Calculated properties

## CrGa4Ge (space group C2/m)
DFT (r2SCAN) results
largest atomic moment: 1.92 μB
lead of parallel spins over the best other order: -12 meV per magnetic atom

## Y2Rh2IrAuHg2 (space group Pmmm), (112) surface
r²SCAN+rVV10 results
surface energy: 1.5 J/m²

## Sr2LuMn2FeO9 (space group Pnma, orthorhombic)
r²SCAN+U results
shear modulus: 97 GPa
Young's modulus: 246 GPa

## NiAlGe2 (space group P3m1, trigonal)
DFT (r2SCAN) results
magnetic moment: 0.0 μB per atom

## Nd4Ru2O9 (space group P-4, tetragonal)
DFT (r2SCAN) results
bulk modulus: 128 GPa

## Ba2NbMoO6 (space group Fm-3m), double counting: following, kelvin: 600
r²SCAN+DMFT at 600 K, paramagnetic results
paramagnet's gap by DMFT: 1.5 eV
paramagnet's largest lasting local moment along one axis by DMFT: 2.60 μB
largest instantaneous local moment along one axis by DMFT: 2.84 μB

## MnCu3 (space group Pm-3m)
DFT (r2SCAN) results
bulk modulus: 136 GPa

## aluminium vanadate (AlVO4) (space group I-4, tetragonal)
G0W0 with the Bethe-Salpeter equation (from r²SCAN) results
remark: estimated for the indirect exciton, with the direct one at 3.75 eV
theoretical optical gap by G0W0 and the Bethe-Salpeter equation: 3.56 eV

## CoSbF6 (space group P4/mmm)
r²SCAN+U+rVV10 results
volume: 17 Å³ per atom

## V12Fe5B2 (space group Cmmm), double counting: fixed, bands: r2scan, kelvin: 600
r²SCAN+DMFT at 600 K with a fixed double counting, paramagnetic results
paramagnet's gap by DMFT: 0.0 eV

## BeAlB (space group F-43m, cubic)
DFT (r2SCAN) results
volume: 10 Å³ per atom

## NaCdBi (space group Pnma), (101) surface
r²SCAN+rVV10 results
surface energy: 0.5 J/m²